Computed values

RuPd2NiGe2 (space group P-4m2), +1% biaxial strain in the (001) plane
functional: AM05
mean density of states in a window of roughly ±0.2 eV centred on E$_{F}$: 0.765 states/eV per atom

Zr$_{2}$NiZnAl$_{2}$ intermetallic (space group C2/m)
functional: r²SCAN
mean density of states in a window of roughly ±0.2 eV centred on E$_{F}$: 0.675 states/eV per atom